First-principles data

When the oxidative addition RhCl3(g) + HF(g) → RhHCl3F(g) is calculated with ωB97X-D3(BJ) (remark: a ground state's spin is unsure), the net charge on the Rh atom in reactant 1 by Hirshfeld partitioning is 0.47 e.